We ran optB88-vdW//r2SCAN+rVV10 on the reaction O-[C3H9Si]* + Ta(NtBu)(NMe2)3 → O-Ta(NtBu)(NMe2)2* + [C3H9Si]NMe2 (Ta(NtBu)(NMe2)3 = (tert-butylimido)tris(dimethylamido)tantalum) at a full inhibitor layer of (dimethylamino)trimethylsilane (bound by SiMe3(NMe2) + H* → SiC3H9* + C2H7N; 0.7 per nm²) on SiOCH model surface of methylated a-SiO₂ (2.8 Si-CH₃/nm², 1.4 OH/nm²) (surface cell area 1.45 nm²) (remark: not checked against measurements; from a constrained structure, not a true saddle; one patch of a glass that a learned potential made; the slab may have a lower form) and found that its E_TS − E(separated reactants) is 0.68 eV and its barrier height measured from the adsorbed state is 1.96 eV.